Within optB88-vdW, trigonal GaIn₃Te₂S₂ (space group P3m1) (biaxially strained by +1.5% in the (0001) plane) is found to have a strain energy of 3.080 meV/atom and a ⟨σ∥⟩ (tension positive) of 1.003 GPa.
Within PET-OMAD-S (machine-learned potential), monoclinic Al₂Ga₂P₃As (space group Cm) (+1.5% [001] uniaxial strain) is found to have a strain energy of 1.573 meV/atom and a uniaxial normal stress (compression negative) of 1.638 GPa.
monoclinic NaP₂BiSe₆ (space group P2₁) ((001) plane strained biaxially by +1%, remaining dimensions unchanged) was studied in MACE-MPA-0 (machine-learned potential), where its strain energy equals 0.632 meV/atom and its ⟨σ∥⟩ (tension positive) equals 0.362 GPa.
Within DFT (PBEsol), monoclinic thallium strontium lead iodide Tl₂SrPbI₆ (space group C2/m) ((001) plane strained biaxially by -4.5%, remaining dimensions unchanged) is found to have a strain energy of 26.13 meV/atom and a ⟨σ∥⟩ (tension positive) of -2.566 GPa.
trigonal niobium titanium tungsten nitride Nb₂Ti₃W₃N₈ (space group P3m1) ((0001) plane strained biaxially by +3%, remaining dimensions unchanged) was studied in PET-OMAD-S (machine-learned potential), where its strain energy equals 36.20 meV/atom and its ⟨σ∥⟩ (tension positive) equals 18.15 GPa.
Within rigid-ion Morse (force field), α-PbO2-type titanium dioxide (biaxially strained by -2% in the (100) plane) is found to have a strain energy of 11.29 meV/atom and a ⟨σ∥⟩ (tension positive) of -8.937 GPa.
Within PET-OMAD-S+D3(BJ) (machine-learned potential), 2H-zinc selenide ((0001) plane strained biaxially by +3%, remaining dimensions unchanged) is found to have a strain energy of 18.50 meV/atom and a ⟨σ∥⟩ (tension positive) of 4.212 GPa.
spinel MgGa2O4 (space group Fd-3m) (-3% biaxial strain in the (001) plane, other dimensions held) was studied in GFN1-xTB (tight binding), where its strain energy equals 14.80 meV/atom and its ⟨σ∥⟩ (tension positive) equals -7.699 GPa.